| Formula | Space group | Functional | Remark | Result |
|---|---|---|---|---|
| Er2Mn3Si | R-3m, rhombohedral | r2SCAN meta-GGA | 4f moments left out | largest atomic moment 3.63 μB; magnetisation 0.00 T; size of the spin polarisation at Fermi level 0.00 %; lead of parallel spins over the best other order -116 meV per magnetic atom |
| C5A3 (Ca5Al6O14) | - | diffusion Monte Carlo on cohesion (with LDA's fixed nodes, against r2SCAN) | - | correction by diffusion Monte Carlo to the cohesive energy -0.04 eV per atom |
| ArSe2 | C2/c, monoclinic | r2SCAN+rVV10 | - | formation energy 0.01 eV/atom |
| CsAgMoS4 | I-4, tetragonal | r2SCAN+rVV10 | - | volume 27.3 Å³/atom |
| La3Hf4N3 | P2_1/c, monoclinic | r2SCAN meta-GGA | - | density 10.05 g/cm³; energy above competing phases 79 meV/atom; cohesive energy 6.27 eV/atom; states at Fermi level 0.64 per eV per atom |
| CaMn3O4 | Pmn2_1, orthorhombic | r2SCAN meta-GGA | - | net magnetic moment 0.00 μB/atom |
| KTlBiF6 | Pc, monoclinic | r2SCAN meta-GGA | - | shear modulus 16 GPa; Young's modulus 42 GPa |
| zinc-blende InBi | - | r2SCAN meta-GGA | - | net magnetic moment 0.00 μB/atom |